DFT results

Cd3MgSeTe3 (P3m1, trigonal) | GGA-PBEsol | volume 32 Å³/atom
GaCoZnSc (F-43m, cubic) | vdW-DF3-opt1 | volume 14 Å³/atom
LaAcCs2Se3S (Pm, monoclinic) | TM | volume 36 Å³/atom
Zr2P2S (I4/mmm) | rSCAN | volume 30 Å³/atom
ScIn2Al (P4/mmm) | PET-OMAD-S (machine-learned potential) | volume 20 Å³/atom
ZnHgSSe (P3m1, trigonal), biaxially strained by +1% in the (0001) plane | r²SCAN | volume 25 Å³/atom
PtHfS4 (C2/m, monoclinic) | BEEF-vdW | volume 23 Å³/atom
Mn2AlGe (I4mm), +1% uniaxial strain along [110] | GGA-PBEsol | volume 13 Å³/atom
Ir2Hf2Ca (Fmmm, orthorhombic) | r²SCAN | volume 22 Å³/atom
AuCu4Sn (F-43m) | HSE | volume 15 Å³/atom
RhLaAsO (P4/nmm, tetragonal) | GGA-PBEsol | volume 18 Å³/atom
PbCdGeO4 (Pmc2_1, orthorhombic), biaxially strained by +0.8% in the (100) plane | MACE-MPA-0 (machine-learned potential) | volume 15 Å³/atom
SbSe (P-3m1, trigonal) | r²SCAN+D3(BJ) | volume 28 Å³/atom
Zn10PdNi (C2/m, monoclinic) | r²SCAN | volume 13 Å³/atom
GaAlIn2Se4 (P1, triclinic) | PET-OMat-S (machine-learned potential) | volume 29 Å³/atom
Ag3Pd2 (R-3m, rhombohedral) | r²SCAN+rVV10 | volume 16 Å³/atom